Computed values

## K2PtH6 (Fm-3m)
r2SCAN meta-GGA results
density: 3.47 g/cm³
energy above competing phases: -102 meV/atom
cohesive energy: 2.86 eV/atom

## Pd₅Ag₂ZnSn₂ intermetallic (I4/m)
r2SCAN meta-GGA results
density: 10.77 g/cm³
energy above competing phases: 30 meV/atom
cohesive energy: 3.83 eV/atom
states at Fermi level: 0.37 per eV per atom